full matrix elements in PBEsol, on HSE06's bands run on GaP finished: mobility of holes computed using the full matrix elements = 260 cm²/(V s)
full matrix elements in PBEsol, on HSE06's bands run on orthorhombic GaAlN2 in Pmc21, orthorhombic, carriers: holes finished: mobility of holes computed using the full matrix elements = 40 cm²/(V s)
full matrix elements in PBEsol, on HSE06's bands run on InAl2Sb3 in P-4m2, carriers: holes finished: mobility of holes computed using the full matrix elements = 610 cm²/(V s)
full matrix elements in PBEsol, on HSE06's bands run on GeSiC2 in Pmc21, carriers: holes finished: mobility of holes computed using the full matrix elements = 300 cm²/(V s)